Computed values

1. clean (0001) surface of cobalt, In atom (in C2H6In; bonded to 2 C, and to 2 Co of the surface) of the adsorbed product of the step InMe3 → InMe2* + Me*, surface coverage 1.19 nm⁻²: PBEsol ΔSCF on r2SCAN+rVV10 geometries (remark: not checked against measurements; the product may have lower forms) work-function-corrected In 3d5/2 core-level shift relative to In bonded to 3 C in gaseous InMe3 (adsorbate-free surface Φ added) -1.80 eV
2. Si (space group P6_3/mmc), hexagonal-diamond structure, in tension along [0001], other stresses relaxed: DFT (r2SCAN) (remark: not checked against measurements) engineering tensile strain at peak stress 17.5 %